r2SCAN predicts that InBiSeS₂ (#11) has a net magnetic moment of 0.00 μB/atom.